DFT results

F-modified Si(100) (13.5 F nm⁻² added to the bare p(2×2) buckled-dimer reconstruction), one impact of a neutral 25 eV Cl atom, at normal incidence onto a 0 K slab, aimed 0.1 Å from the highest Si, flight line 1.30 Å from F (height 0.8 Å above the top) and 1.50 Å from F (height 0.6 Å above the top); r2SCAN meta-GGA (remark: not checked against measurements; one trajectory, not a mean); ΔE_final of the relaxed Cl-holding slab and everything that left it, at rest, relative to the untouched slab plus free Cl: 0.23 eV
unhydroxylated α-quartz SiO2(0001) terminated by siloxane bridges, one impact of a neutral 50 eV Ar atom, 0 K slab, normal-incidence trajectory whose line lies 1.66 Å from one O at the top and 1.59 Å from another O 0.2 Å under the top; PBEsol on r²SCAN geometries (remark: not checked against measurements; a longer run might end differently; one trajectory, not a mean); ΔE_final of the relaxed Ar-holding slab and everything that left it, at rest, relative to the untouched slab plus free Ar: 2.07 eV